Calculated properties

- Hhfac adsorbed on Al/Cu-terminated η2-CuAl(001) (axes b < c < a), Hhfac: hexafluoroacetylacetone (enol): optB88-vdW//rev-vdW-DF2 (remark: the same calculation in rev-vdW-DF2 missed its lab check on binding energies) adsorption free energy in the harmonic approximation at 200 °C and 10 Pa -1.73 eV, adsorption free energy in the harmonic approximation at 300 °C and 10 Pa -1.42 eV, adsorption free energy in the harmonic approximation at 400 °C and 10 Pa -1.12 eV
- ruthenium [P63/mmc], substitutional-interstitial Mg-C pair (Mg on the Ru site), 96-site supercell, 3.29 Å apart, sharing 3 host neighbours, C beside 6 Ru: r2SCAN (remark: not checked against measurements; the interaction reaches far, so further shells and periodic images may matter) E_b (positive if bound) 0.247 eV
- a-InGaO (In:Ga = 1:5), O atom (neighbours Ga at 1.93 Å (which has 5 O), In at 2.02 Å (4 O), In at 2.11 Å (5 O); 3.42 Å from the defect) at interstitial H (charge -1; as H on metal; nearest metals In at 1.8 Å, In at 2.0 Å, Ga at 2.8 Å, Ga at 2.8 Å and In at 3.2 Å): LAK ΔSCF on r²SCAN geometries (remark: not checked against measurements; a learned potential made the glass; usually not the lowest form at this charge; includes a lasting rearrangement of the glass; without the cell's charged background, about 0.2 eV higher per unit of positive charge) O 1s core-level shift (CLS) from the mean O binding energy in the pristine film -0.62 eV
- the aqueous oxidation of the Ge-H bond of GeH3-H by ClO⁻, 3 further explicit waters, etchant at 1 mol/L, one-step oxidation: ωB97M-V/C-PCM//B3LYP-D4 (remark: this method missed its lab check) ΔG(separated reactants → reactant complex) at 25 °C 36.5 kJ mol⁻¹, Gibbs energy of the transition state relative to the separated reactants (Ge-O forms, H-O forms, Ge-H breaks and O-Cl breaks, 25 °C) 131.9 kJ/mol, G_rel of the product complex (25 °C, reference: infinitely separated reactants) -321.7 kJ mol⁻¹
- the aqueous cleavage of the Zn-O bond of Zn(OH)(H2O)2-OZn(OH)(H2O)2 (a cluster model of an oxide of In, Ga, Zn or Sn, such as IGZO or ITO) by H2O2 (keeping its O-O bond), 3 further explicit waters, etchant at 1 mol/L, a path on which the metal first binds the new group: r²SCAN-D4/SMD//B3LYP-D4 (remark: this method missed its lab check; includes the metal's uptake of water; the metal may hold too few waters; forms with a further bridge, which can be much lower, were left out) ΔG(separated reactants → intermediate) at 25 °C, with the bond still intact and a new ligand other than water on the metal -19.5 kJ mol⁻¹, G_rel of the product complex (25 °C, reference: infinitely separated reactants) -7.2 kJ mol⁻¹
- aqueous [TiO(C6H4NO2)(OH)3]²⁻, octahedral, singlet, ligand bound by 1 carboxyl O and 1 ring N; ligand, in any protonation state: picolinate: ωB97M-V/SMD//B3LYP-D4 with 12 explicit outer waters total outer-water charge (IAO) -0.69 e
- romarchite (tin monoxide), hydrogen at an interstitial site next to a fluorine atom occupying an oxygen lattice site, charge 0, C2 but nearly C2v symmetry, local vibrational mode: the 2nd highest of 3: PBEsol at r²SCAN's lattice harm. freq. 707 cm^-1
- reaction Si2Cl6* → 2 SiCl3* on Si-terminated IrSi(011) (axes b < a < c) precovered with 7.6 Cl per nm², 1.57 nm² cell: harmonic transition-state theory on RPBE//rev-vdW-DF2 (remark: the layer rearranges into a higher form than its reference, and a lower one may exist; only an estimate, as no saddle converged; may be too fast, as any rise to the separated fragments isn't counted) base-10 logarithm of the reaction probability per incident gas molecule at 300 °C, if not blocked by the layer -59.2
- NH2 adsorbed on fluorinated wurtzite ZnO(0001), with 5.6 bridging F per nm², coverage 0.92 per nm², intact: HSE06-D3//r²SCAN+rVV10 (remark: not checked against measurements; the gap nearly closes, so it's sensitive to the cell and method; the slab has an unscreened polarization field) adsorption energy E_ads (negative = exothermic) -0.46 eV
- β-Si3N4(0001) with 6.0 NH2/nm² and 6.0 NH/nm², band of the bend of CH bonded to two C and Ru (mixed with the C-C stretch of CH bonded to two C and Ru; the highest in wavenumber of 7 such; 2 modes per cell) at the reacting site after the step Ru(chd)(CO)3 → Ru(chd)(CO)2* + CO (chd = 1,3-cyclohexadiene), 1.5 nm² cell: PBEsol (remark: not checked against measurements; the product may have lower forms) IR intensity per cell with the field normal to the surface 0.1 km/mol
- aqueous Si-N bond cleavage of Si(NH2)2-NH in the Si(NH2)2NH(SiH2NH)3 ring (silicon nitride cluster model) by HF with H3O⁺, 3 further explicit waters, etchant at 1 mol/L, its parts already together, associative path: ωB97M-V/SMD//B3LYP-D4 (remark: this method missed its lab check) electronic energy of the third intermediate (an adduct) with respect to the isolated reactants -168.4 kJ mol⁻¹, electronic energy of the fourth transition state relative to the separated reactants (Si-F forms) -131.9 kJ/mol, ΔE_elec of adduct IM4 relative to the isolated reactants -226.5 kJ mol⁻¹, electronic energy ΔE of transition state 5 (Si–N scission) with respect to the free reactants -177.3 kJ mol⁻¹, E_elec(PC) rel. to isolated reactants -231.8 kJ mol⁻¹
- inward hopping of O at the Sc termination of ScSi(010), axes c < a < b, the most weakly bound atom of an adsorbed layer of 5.2 O atoms/nm² (3 per cell), with the others left on the surface, from its most stable site up to 2.15 Å deep to that 2.15 to 4.3 Å deep: BEEF-vdW on rescaled rev-vdW-DF2 geometries (remark: not checked against measurements; the saddle leads to a state with a displaced host atom) overall electronic energy barrier (w/o ZPVE) 0.86 eV